Calculated properties

formula	system	functional	remark	result
a-InGaZnO4 obtained at a quenching rate of 270 K ps⁻¹	Zn atom (bonded to 4 O; 2.55 Å from the defect) at interstitial H (charge -1; as a hydroxyl; nearest metals Zn at 2.5 Å, Ga at 2.6 Å, Zn at 2.6 Å, Ga at 2.8 Å and In at 2.8 Å)	LAK on r²SCAN geometries	such values missed their lab check; a learned potential made the glass; it may ionize in a larger cell; metals trap two of the electrons, and in HSE06 such forms are almost never as stable as charge +1	C_Q(⁶⁷Zn) -14.7 MHz
amorphous In-Ga-Zn-O (In:Ga:Zn = 1:1:2)	Zn atom (bonded to 4 O at 1.93 to 2.11 Å) (the lower in coupling of 2 such), defect-free, quenched sample 4	HSE06 on r²SCAN geometries	such values missed their lab check; a learned potential made the glass	C_Q(⁶⁷Zn) -25.8 MHz
amorphous oxide of In and Zn in the atomic ratio 1:5	Zn atom (bonded to 4 O at 1.92 to 2.01 Å), defect-free, quenched sample 2	HSE06 on r²SCAN geometries	such values missed their lab check; a learned potential made the glass	C_Q(⁶⁷Zn) -9.9 MHz
amorphous In-Zn oxide (In:Zn = 1:3)	Zn atom (bonded to 4 O; 3.98 Å from the defect) at interstitial H (charge -1; as H on metal; nearest metals Zn at 1.6 Å, Zn at 1.8 Å, Zn at 1.8 Å, Zn at 2.5 Å and Zn at 3.3 Å)	r2SCAN	such values missed their lab check; a learned potential made the glass; usually not the lowest form at this charge	C_Q(⁶⁷Zn) 23.4 MHz; asymmetry parameter η of the electric field gradient tensor 0.27
amorphous oxide of Ga and Zn in the atomic ratio 1:2	Zn atom (neighbours O at 1.92, 1.92 and 2.05 Å; H at 1.63 Å; nearest metal Zn at 2.60 Å; 1.63 Å from the defect) at an O vacancy holding one H (charge -1; as H on metal; the missing O was bonded to 4 Zn; nearest metals Zn at 1.6 Å, Zn at 1.8 Å, Zn at 1.9 Å, Zn at 2.1 Å and Zn at 2.9 Å)	r2SCAN	such values missed their lab check; a learned potential made the glass; it may ionize in a larger cell; metals trap two of the electrons, and in HSE06 such forms are almost never as stable as charge +1	C_Q(⁶⁷Zn) 31.9 MHz; asymmetry parameter η of the electric field gradient tensor 0.39
amorphous In-Ga-Zn-O (In:Ga:Zn = 3:1:2)	Zn atom (bonded to 4 O at 1.91 to 2.09 Å), defect-free, quenched sample 4	r2SCAN	such values missed their lab check; a learned potential made the glass; the sign means little, as η is near 1	C_Q(⁶⁷Zn) 23.0 MHz; asymmetry parameter η of the electric field gradient tensor 0.99
amorphous In-Ga-Zn-O (In:Ga:Zn = 1:1:4)	Zn atom (bonded to 4 O; 3.49 Å from the defect) at interstitial H (charge -1; as a hydroxyl; nearest metals Zn at 2.4 Å, Zn at 2.5 Å, Ga at 2.5 Å, Ga at 2.8 Å and In at 3.2 Å)	HSE06 on r²SCAN geometries	such values missed their lab check; a learned potential made the glass; it may ionize in a larger cell; metals trap two of the electrons, and in HSE06 such forms are almost never as stable as charge +1; includes a lasting rearrangement of the glass	C_Q(⁶⁷Zn) 25.7 MHz
amorphous In-Ga-Zn-O (In:Ga:Zn = 1:3:6)	Zn atom (bonded to 4 O; 2.52 Å from the defect) at an O vacancy holding two H (charge +2; as one H on metal and a hydroxyl; the missing O was bonded to 1 Ga and 3 Zn; nearest metals Ga at 1.8 Å, Zn at 2.1 Å, Zn at 2.3 Å, Zn at 2.8 Å and Zn at 3.3 Å)	LAK on r²SCAN geometries	such values missed their lab check; a learned potential made the glass; the structure isn't a minimum in HSE06	C_Q(⁶⁷Zn) 30.7 MHz
amorphous In-Ga-Zn-O (In:Ga:Zn = 1:3:2)	Zn atom (bonded to 4 O; 2.52 Å from the defect) at interstitial H (charge -1; as H on metal; nearest metals Ga at 1.5 Å, Zn at 2.5 Å, In at 2.5 Å, Ga at 3.0 Å and Zn at 3.4 Å)	LAK on r²SCAN geometries	such values missed their lab check; a learned potential made the glass; usually not the lowest form at this charge	C_Q(⁶⁷Zn) -9.6 MHz
amorphous In-Ga-Zn-O (In:Ga:Zn = 2:1:1)	Zn atom (bonded to 4 O at 1.90 to 2.04 Å), defect-free, quenched sample 2	r2SCAN	such values missed their lab check; a learned potential made the glass	C_Q(⁶⁷Zn) 18.2 MHz; asymmetry parameter η of the electric field gradient tensor 0.88
amorphous Ga-Zn oxide (Ga:Zn = 1:1)	Zn atom (bonded to 4 O; 3.68 Å from the defect) at interstitial H (charge +1; as a hydroxyl; nearest metals Ga at 2.4 Å, Ga at 2.5 Å, Ga at 2.5 Å, Zn at 2.6 Å and Zn at 2.7 Å)	LAK on r²SCAN geometries	such values missed their lab check; a learned potential made the glass	C_Q(⁶⁷Zn) -16.9 MHz
amorphous In-Ga-Zn oxide (In:Ga:Zn = 2:1:2)	Zn atom (bonded to 4 O; 3.46 Å from the defect) at interstitial H (charge -1; as H on metal; nearest metals Zn at 1.6 Å, In at 2.0 Å, Zn at 2.8 Å, Zn at 3.5 Å and Zn at 3.6 Å)	HSE06 on r²SCAN geometries	such values missed their lab check; a learned potential made the glass; usually not the lowest form at this charge	C_Q(⁶⁷Zn) 20.0 MHz